First-principles data

Q: What does r²SCAN give for the La_Hf–Cu_i pair in monoclinic HfO2 (net spin 0 μB at charge 0 and 1 μB at charge -1, in a metastable form at charge 0) (remark: one charge is never the lowest (negative U); such values missed their lab check)?
A: The relaxation energy (charge 0, from the geometry of charge -1) is 1.20 eV, the Huang Rhys factor (charge 0, from the geometry of charge -1) is 31, the effective phonon energy (charge 0, along the 0/-1 configuration coordinate) is 33 meV and the effective phonon energy (charge -1, along the 0/-1 configuration coordinate) is 28 meV.

Task: estimate the r²SCAN result for Mg on Hf's site next to interstitial H in HfZrO4 [Pc] (net spin 1 μB at charge +2 and 0 μB at charge +1, in a metastable form at charge +1) (remark: one charge would lose its carrier to a band; from an extrapolated curve; such values missed their lab check).
Answer: relaxation energy (charge +2, from the geometry of charge +1) 0.97 eV and Huang Rhys factor (charge +2, from the geometry of charge +1) 29

Task: estimate the r²SCAN result for Zn on Al's site next to interstitial H in wurtzite AlN [P63mc] (net spin 1 μB at charge +1 and 0 μB at charge 0) (remark: one charge would lose its carrier to a band; from an extrapolated curve; such values missed their lab check).
Answer: relaxation energy (charge +1, from the geometry of charge 0) 0.34 eV and Huang Rhys factor (charge +1, from the geometry of charge 0) 5.6

Task: estimate the DD-r2SCAN result for Mn on Zr's site in monoclinic ZrO2 [P21/c] (net spin 4 μB at charge -1 and 5 μB at charge -2) (remark: such values missed their lab check).
Answer: relaxation energy (charge -1, from the geometry of charge -2) 1.44 eV, Huang Rhys factor (charge -1, from the geometry of charge -2) 31, effective phonon energy (charge -1, along the -1/-2 configuration coordinate) 42 meV, relaxation energy (charge -2, from the geometry of charge -1) 1.64 eV, Huang Rhys factor (charge -2, from the geometry of charge -1) 42 and effective phonon energy (charge -2, along the -1/-2 configuration coordinate) 35 meV

Task: estimate the HISS result for a vacancy of Ge in rutile GeO2 [P42/mnm] (net spin 1 μB at charge -3 and 0 μB at charge -4) (remark: such values missed their lab check).
Answer: relaxation energy (charge -3, from the geometry of charge -4) 1.57 eV, Huang Rhys factor (charge -3, from the geometry of charge -4) 33, effective phonon energy (charge -3, along the -3/-4 configuration coordinate) 42 meV, relaxation energy (charge -4, from the geometry of charge -3) 1.70 eV, Huang Rhys factor (charge -4, from the geometry of charge -3) 33 and effective phonon energy (charge -4, along the -3/-4 configuration coordinate) 47 meV

Q: What does DD-r2SCAN give for a vacancy of O in θ-Al2O3 [C2/m] (on the O site with 3 Al neighbours at a mean 1.83 Å, net spin 0 μB at charge +2 and 1 μB at charge +1) (remark: one charge is never the lowest (negative U); such values missed their lab check)?
A: The relaxation energy (charge +2, from the geometry of charge +1) is 2.57 eV and the relaxation energy (charge +1, from the geometry of charge +2) is 2.35 eV.

Q: What does r²SCAN give for the As_Si–N_i pair in Si-I (net spin 1 μB at charge +1 and 0 μB at charge 0) (remark: one charge is never the lowest (negative U); one charge would lose its carrier to a band; from an extrapolated curve; such values missed their lab check)?
A: The relaxation energy (charge +1, from the geometry of charge 0) is 0.24 eV and the Huang Rhys factor (charge +1, from the geometry of charge 0) is 13.

Task: estimate the r2SCAN with HSE06 band edges result for the point defect Rh_Ga in ordered Ga0.875Al0.125As [#216] (an ordered alloy, on the 4a site with 4 As neighbours at a mean 2.46 Å) (remark: unreliable, as a larger cell changes the relaxation energy greatly).
Answer: relaxation energy (hole capture at charge -1) 0.10 eV and mean phonon energy (hole capture at charge -1) 24 meV